First-principles data

* tetragonal Hf0.5Zr0.5O2 (P42/nmc) whose cation sites are 6.25% La and 3.12% Ce and whose O sites are 1.56% vacant for charge compensation, zero stress, one Zr15Hf14La2CeO63 special quasirandom structure (SQS): r2SCAN+rVV10 mean Bader charge of Zr 2.69 e